Calculated properties

Ca₂ScNbO₆ (Fm3̄m)
functional: MS-PBEl
directionally averaged hole effective mass (harmonic mean): 1.331 m0

C₄H₄N₆S₂ (C2/c), pressure: 2 GPa
functional: rVV10
remark: doubtful
directionally averaged hole effective mass (harmonic mean): 2.270 m0

NaLiGeTeO₆ (R3), biaxially strained by -2% in the (0001) plane
functional: DFT-r2SCAN
remark: doubtful
directionally averaged hole effective mass (harmonic mean): 5.204 m0

Pb₅HgS₃Te₃ (P3m1)
functional: WC
remark: doubtful: the gap is so narrow that the bands may be inverted
directionally averaged hole effective mass (harmonic mean): 0.325 m0